formula; system; method; remark; Fermi contact term for ¹¹⁵In [MHz]; ¹¹⁵In hyperfine interaction along the principal axis of weakest coupling [MHz]; ¹¹⁵In hyperfine interaction along the principal axis of second-strongest coupling [MHz]; strongest principal hyperfine coupling to the indium-115 nucleus [MHz]
In-Ga-O in the amorphous phase (In:Ga at. ratio 2:1); "In atom (neighbours O at 2.06, 2.08, 2.11, 2.15 and 2.44 Å; nearest metal In at 3.26 Å; 5.48 Å from the defect) at an O vacancy holding one H (charge 0; as H on metal; the missing O was bonded to 2 In and 1 Ga; nearest metals Ga at 1.9 Å, In at 2.2 Å, In at 2.3 Å, In at 3.4 Å and In at 3.5 Å)"; HSE06 on r2SCAN geometries; "not checked against measurements; a learned potential made the glass; this method's Ga and In couplings were 30 to 70% too small in two measured radicals; the isotropic part lacks core polarization; this form is never the stable one in HSE06"; 69.1; 67.5; 68.0; 71.8
amorphous oxide with a metal composition of In:Ga:Zn = 1:2:1; "In atom (neighbours O at 2.08, 2.11, 2.12, 2.16 and 2.17 Å; nearest metal Ga at 3.16 Å; 4.88 Å from the defect) at an O vacancy holding one H (charge 0; as H on metal; the missing O was bonded to 1 In and 2 Zn; nearest metals Zn at 1.8 Å, Zn at 1.8 Å, In at 2.6 Å, Ga at 3.3 Å and Ga at 3.7 Å)"; HSE06 on r2SCAN geometries; "not checked against measurements; a learned potential made the glass; this method's Ga and In couplings were 30 to 70% too small in two measured radicals; the isotropic part lacks core polarization; this form is never the stable one in HSE06"; 67.5; 64.3; 65.0; 73.1
low-density amorphous InGaZnO4 (5.53 g/cm³); "In atom (neighbours O at 2.07, 2.11, 2.13, 2.15 and 2.23 Å; nearest metal Ga at 3.20 Å; 2.54 Å from the defect) at an O vacancy (charge +1; the missing O was bonded to 3 In and 1 Ga; nearest metals Ga at 1.8 Å, In at 2.3 Å, In at 2.5 Å, In at 2.7 Å and Ga at 3.3 Å)"; r²SCAN; "not checked against measurements; a learned potential made the glass; this method's Ga and In couplings were 30 to 70% too small in two measured radicals; the isotropic part lacks core polarization; this form is never the stable one in HSE06"; 47.8; 45.4; 45.7; 52.4
amorphous oxide with a metal composition of In:Ga:Zn = 1:1:2; "In atom (neighbours O at 2.05, 2.13, 2.13, 2.14 and 2.21 Å; nearest metal In at 3.04 Å; 5.75 Å from the defect) at an O vacancy holding two H (charge +1; as H2; the missing O was bonded to 2 In and 2 Zn; nearest metals In at 2.1 Å, Zn at 2.3 Å, In at 2.6 Å, Zn at 3.0 Å and Ga at 3.4 Å)"; LAK on r2SCAN geometries; "not checked against measurements; a learned potential made the glass; it may ionize in a larger cell; the isotropic part lacks core polarization; this form is never the stable one in HSE06"; 94.0; 91.0; 92.0; 98.0
amorphous oxide with a metal composition of In:Ga:Zn = 3:1:1; "In atom (neighbours O at 2.05, 2.11, 2.14, 2.15 and 2.38 Å; nearest metal In at 3.25 Å; 5.52 Å from the defect) at an O vacancy (charge +1; the missing O was bonded to 4 In; nearest metals In at 2.2 Å, In at 2.2 Å, In at 2.3 Å, In at 2.3 Å and Ga at 3.8 Å)"; LAK on r2SCAN geometries; "not checked against measurements; a learned potential made the glass; it may ionize in a larger cell; the isotropic part lacks core polarization; this form is never the stable one in HSE06"; 66.4; 64.2; 64.4; 70.5
amorphous oxide with a metal composition of In:Ga:Zn = 1:3:2; "In atom (neighbours O at 2.06, 2.07, 2.14, 2.16 and 2.34 Å; nearest metal In at 3.34 Å; 3.65 Å from the defect) at an O vacancy holding one H (charge 0; as H on metal; the missing O was bonded to 2 Ga and 1 Zn; nearest metals Ga at 1.7 Å, Zn at 1.9 Å, Ga at 1.9 Å, Ga at 2.9 Å and Zn at 3.5 Å)"; r²SCAN; "not checked against measurements; a learned potential made the glass; this method's Ga and In couplings were 30 to 70% too small in two measured radicals; the isotropic part lacks core polarization; this form is never the stable one in HSE06"; 50.8; 49.5; 49.9; 53.0
amorphous oxide with a metal composition of In:Ga:Zn = 2:3:1; "In atom (neighbours O at 2.10, 2.14, 2.14, 2.19, 2.24 and 2.47 Å; nearest metal Zn at 3.01 Å; 4.21 Å from the defect) at an O vacancy (charge +1; the missing O was bonded to 1 In, 1 Ga and 1 Zn; nearest metals In at 1.9 Å, Zn at 2.3 Å, Ga at 2.6 Å, In at 3.0 Å and In at 3.2 Å)"; HSE06 on r2SCAN geometries; "not checked against measurements; a learned potential made the glass; this method's Ga and In couplings were 30 to 70% too small in two measured radicals; the isotropic part lacks core polarization; this form is never the stable one in HSE06"; 78.0; 77.4; 77.5; 79.2
amorphous oxide with a metal composition of In:Ga:Zn = 1:3:6; "In atom (neighbours O at 2.10, 2.13, 2.17, 2.18 and 2.20 Å; nearest metal Ga at 3.06 Å; 5.06 Å from the defect) at an O vacancy (charge +1; the missing O was bonded to 1 Ga and 2 Zn; nearest metals Zn at 1.8 Å, Ga at 1.8 Å, Ga at 2.8 Å, Zn at 2.9 Å and Zn at 3.4 Å)"; r²SCAN; "not checked against measurements; a learned potential made the glass; it may ionize in a larger cell; this method's Ga and In couplings were 30 to 70% too small in two measured radicals; the isotropic part lacks core polarization; this form is never the stable one in HSE06"; 114; 113; 113; 117
amorphous oxide with a metal composition of In:Ga:Zn = 4:2:3; "In atom (neighbours O at 2.06, 2.06, 2.07 and 2.07 Å; nearest metal Ga at 3.18 Å; 4.78 Å from the defect) at an O vacancy (charge +1; the missing O was bonded to 1 In, 1 Ga and 1 Zn; nearest metals Ga at 1.9 Å, Zn at 2.3 Å, In at 2.6 Å, Zn at 3.0 Å and In at 3.5 Å)"; r²SCAN; "not checked against measurements; a learned potential made the glass; it may ionize in a larger cell; this method's Ga and In couplings were 30 to 70% too small in two measured radicals; the isotropic part lacks core polarization; this form is never the stable one in HSE06"; 152; 151; 151; 155
amorphous oxide with a metal composition of In:Ga:Zn = 2:1:1; "In atom (neighbours O at 2.11, 2.15, 2.21, 2.21 and 2.22 Å; nearest metal Ga at 3.13 Å; 2.25 Å from the defect) at an O vacancy (charge +1; the missing O was bonded to 3 In and 1 Zn; nearest metals In at 2.0 Å, Zn at 2.1 Å, In at 2.3 Å, In at 2.3 Å and In at 3.7 Å)"; r²SCAN; "not checked against measurements; a learned potential made the glass; it may ionize in a larger cell; this method's Ga and In couplings were 30 to 70% too small in two measured radicals; the isotropic part lacks core polarization; this form is never the stable one in HSE06"; 606; 588; 589; 642
amorphous oxide with a metal composition of In:Ga:Zn = 3:1:2; "In atom (neighbours O at 2.05, 2.09, 2.12, 2.32, 2.38 and 2.48 Å; nearest metal Zn at 3.13 Å; 4.02 Å from the defect) at an O vacancy (charge +1; the missing O was bonded to 1 In, 1 Ga and 2 Zn; nearest metals Ga at 1.8 Å, In at 2.0 Å, Zn at 2.6 Å, Zn at 2.8 Å and Zn at 2.9 Å)"; HSE06 on r2SCAN geometries; "not checked against measurements; a learned potential made the glass; the structure isn't a minimum in HSE06; this method's Ga and In couplings were 30 to 70% too small in two measured radicals; the isotropic part lacks core polarization; this form is never the stable one in HSE06"; 77.2; 71.9; 73.1; 86.5
amorphous oxide with a metal composition of In:Ga:Zn = 1:4:1; "In atom (neighbours O at 2.01, 2.08, 2.10, 2.10 and 2.24 Å; nearest metal Ga at 3.00 Å; 3.69 Å from the defect) at an O vacancy (charge +1; the missing O was bonded to 2 Ga; nearest metals Ga at 1.9 Å, Ga at 2.4 Å, Zn at 2.7 Å, Ga at 2.9 Å and Zn at 3.0 Å)"; HSE06 on r2SCAN geometries; "not checked against measurements; a learned potential made the glass; this method's Ga and In couplings were 30 to 70% too small in two measured radicals; the isotropic part lacks core polarization; this form is never the stable one in HSE06"; 60.6; 59.7; 60.0; 62.0
In-Zn-O in the amorphous phase (In:Zn at. ratio 1:2); "In atom (neighbours O at 2.09, 2.13, 2.16, 2.20 and 2.21 Å; nearest metal Zn at 3.14 Å; 2.42 Å from the defect) at an O vacancy (charge +1; the missing O was bonded to 3 In and 2 Zn; nearest metals Zn at 1.8 Å, In at 2.2 Å, In at 2.4 Å, Zn at 2.5 Å and In at 2.7 Å)"; HSE06 on r2SCAN geometries; "not checked against measurements; a learned potential made the glass; it may ionize in a larger cell; this method's Ga and In couplings were 30 to 70% too small in two measured radicals; the isotropic part lacks core polarization; this form is never the stable one in HSE06"; 100; 95.0; 96.0; 108
amorphous oxide with a metal composition of In:Ga:Zn = 3:2:1; "In atom (neighbours O at 2.09, 2.09, 2.12, 2.20 and 2.47 Å; nearest metal Ga at 3.07 Å; 2.7 Å from the defect) at an O vacancy (charge +1; the missing O was bonded to 3 In and 1 Ga; nearest metals In at 1.6 Å, Ga at 2.0 Å, In at 2.5 Å, In at 2.7 Å and Zn at 3.3 Å)"; r²SCAN; "not checked against measurements; a learned potential made the glass; it may ionize in a larger cell; this method's Ga and In couplings were 30 to 70% too small in two measured radicals; the isotropic part lacks core polarization; this form is never the stable one in HSE06"; 225; 224; 224; 227
amorphous In-Ga-Zn oxide (In:Ga:Zn = 10:1:1); "In atom (neighbours O at 2.06, 2.09, 2.10 and 2.18 Å; nearest metal In at 3.20 Å; 2.05 Å from the defect) at an O vacancy (charge +1; the missing O was bonded to 3 In; nearest metals In at 1.7 Å, In at 2.1 Å, In at 2.7 Å, In at 3.0 Å and In at 3.5 Å)"; r²SCAN; "not checked against measurements; a learned potential made the glass; the structure isn't a minimum in HSE06; this method's Ga and In couplings were 30 to 70% too small in two measured radicals; the isotropic part lacks core polarization; this form is never the stable one in HSE06"; 322; 281; 286; 400
amorphous In-Zn oxide (In:Zn = 5:1); "In atom (neighbours O at 2.03, 2.04, 2.15 and 2.17 Å; nearest metal In at 3.07 Å; 2.57 Å from the defect) at an O vacancy (charge +1; the missing O was bonded to 2 In and 1 Zn; nearest metals In at 1.6 Å, Zn at 2.1 Å, In at 2.5 Å, In at 2.6 Å and Zn at 2.7 Å)"; LAK on r2SCAN geometries; "not checked against measurements; a learned potential made the glass; it may ionize in a larger cell; the isotropic part lacks core polarization; this form is never the stable one in HSE06"; 306; 287; 294; 337